Crystal	Space group	Functional	Magnetic moment [μB/atom]
Tl2Se2S	Cmc2_1	r2SCAN+rVV10	0.00
CaTi2O4	Cmcm	r2SCAN+rVV10	0.00